Calculated properties

Ba2Pd (space group P63mc) was studied in r²SCAN+rVV10, where its nearest-neighbour Ba–Pd distance equals 3.14 Å. Within DFT-r2SCAN, Sn$_2$B$_2$O$_5$ (space group P1, triclinic) is found to have a nearest-neighbour B–O distance of 1.37 Å and a nearest-neighbour Sn–O distance of 2.12 Å. acetonitrile (space group Cmc2$_1$, orthorhombic) was studied in r²SCAN+rVV10, where its nearest-neighbour C–H distance equals 1.09 Å and its nearest-neighbour C–N distance equals 1.16 Å. Within DFT-r2SCAN, Ce2PtGa (space group Amm2) is found to have a nearest-neighbour Pt–Ga distance of 2.73 Å and a nearest-neighbour Ce–Pt distance of 3.08 Å. C20H12Cl4N2O2 (space group P-1) was studied in r²SCAN+rVV10, where its nearest-neighbour H–O distance equals 0.99 Å, its nearest-neighbour C–H distance equals 1.08 Å, its nearest-neighbour C–N distance equals 1.16 Å, its nearest-neighbour C–O distance equals 1.32 Å, its closest C–C contact distance equals 1.38 Å and its nearest-neighbour C–Cl distance equals 1.72 Å. Within DFT-r2SCAN, BiTi$_4$Hf (space group C2/m, monoclinic) is found to have a closest Ti–Ti contact distance of 2.82 Å, a nearest-neighbour Hf–Ti distance of 2.97 Å and a nearest-neighbour Ti–Bi distance of 3.00 Å. ZnV$_2$ (space group Fmmm, orthorhombic) was studied in DFT-r2SCAN, where its closest V–V contact distance equals 2.54 Å and its closest Zn–Zn contact distance equals 2.54 Å. Ba2In6Sn (space group P-3m1) was studied in DFT-r2SCAN, where its closest In–In contact distance equals 3.02 Å, its nearest-neighbour In–Sn distance equals 3.10 Å and its nearest-neighbour Ba–In distance equals 3.67 Å. Zn$_{11}$Pr (space group I4$_1$/amd, tetragonal) was studied in DFT-r2SCAN, where its closest Zn–Zn contact distance equals 2.57 Å and its nearest-neighbour Pr–Zn distance equals 3.25 Å. PtPd$_4$Ni (space group P2/m, monoclinic) was studied in DFT-r2SCAN, where its nearest-neighbour Ni–Pd distance equals 2.66 Å and its nearest-neighbour Pd–Pt distance equals 2.70 Å. ZrScP (space group P$\bar{6}$2m, hexagonal) was studied in DFT-r2SCAN, where its nearest-neighbour Sc–P distance equals 2.59 Å and its nearest-neighbour Zr–P distance equals 2.85 Å. ScTi2TaC4 (space group I4/mmm) was studied in DFT-r2SCAN, where its nearest-neighbour Ta–C distance equals 2.17 Å, its nearest-neighbour Sc–C distance equals 2.21 Å and its nearest-neighbour Ti–C distance equals 2.22 Å. Cu$_2$Yb (space group Imma, orthorhombic) was studied in DFT-r2SCAN, where its closest Cu–Cu contact distance equals 2.46 Å and its nearest-neighbour Yb–Cu distance equals 2.92 Å. Within DFT-r2SCAN, Mg3Zr4 (space group P63/m) is found to have a nearest-neighbour Mg–Zr distance of 3.11 Å and a closest Zr–Zr contact distance of 3.11 Å. Within DFT-r2SCAN, RePr$_2$O$_5$ (space group I4/m, tetragonal) is found to have a nearest-neighbour Re–O distance of 1.92 Å and a nearest-neighbour Pr–O distance of 2.39 Å. Within DFT-r2SCAN, Ca$_3$C$_3$Te (space group P$\bar{6}$m2, hexagonal) is found to have a closest C–C contact distance of 1.33 Å, a nearest-neighbour Ca–C distance of 2.40 Å and a nearest-neighbour Ca–Te distance of 3.11 Å. CoCr$_2$B$_2$ (space group Cmmm, orthorhombic) was studied in DFT-r2SCAN, where its closest B–B contact distance equals 1.76 Å, its nearest-neighbour Co–B distance equals 2.15 Å and its nearest-neighbour Cr–B distance equals 2.18 Å. Within DFT-r2SCAN, GaFeMn$_2$ (space group P4/mmm, tetragonal) is found to have a nearest-neighbour Mn–Fe distance of 2.63 Å and a nearest-neighbour Mn–Ga distance of 2.63 Å. Within DFT-r2SCAN, Ba5Mg (space group C2/m) is found to have a nearest-neighbour Ba–Mg distance of 3.76 Å and a closest Ba–Ba contact distance of 4.25 Å. Within DFT-r2SCAN, Sn$_2$AuSr$_6$ (space group P2$_1$/c, monoclinic) is found to have a nearest-neighbour Sr–Au distance of 3.04 Å and a nearest-neighbour Sr–Sn distance of 3.41 Å. Within r²SCAN+U, CsUAs$_2$O$_8$ (space group P$\bar{3}$m1, trigonal) is found to have a nearest-neighbour As–O distance of 1.63 Å, a nearest-neighbour U–O distance of 2.13 Å and a nearest-neighbour Cs–O distance of 3.38 Å. Rb$_3$BAs$_2$ (space group C2/c, monoclinic) was studied in r²SCAN+rVV10, where its nearest-neighbour B–As distance equals 1.87 Å and its nearest-neighbour Rb–B distance equals 3.23 Å. Al$_2$Pd$_8$Zr (space group C2/m, monoclinic) was studied in DFT-r2SCAN, where its nearest-neighbour Pd–Al distance equals 2.50 Å and its nearest-neighbour Zr–Pd distance equals 2.67 Å. CoHf (space group Immm, orthorhombic) was studied in DFT-r2SCAN, where its nearest-neighbour Hf–Co distance equals 2.57 Å.